Calculated properties

| Compound | Symmetry | Theory | Remark | Formation energy referenced to the Cm phases of WGeSi and TaGeSi [meV/atom] |
|---|---|---|---|---|
| monoclinic TaW₃Ge₄Si₄ | Cm | LAK | doubtful: it includes the strain energy of another functional's geometry | -1.722 |
| monoclinic TaWGe₂Si₂ | Cm | LAK | doubtful: it includes the strain energy of another functional's geometry | 6.007 |